Calculated properties

r2SCAN meta-GGA predicts that the nitrogen–gold complex (N_{Si}–Au_{Si}) in diamond cubic Si in Fd-3m (q = -1, point group Cs) has a mean distance from N to 3 Si neighbours (for the defect's N, 64-site cell, one k-point) of 1.852 Å and a net spin moment of 1 μB.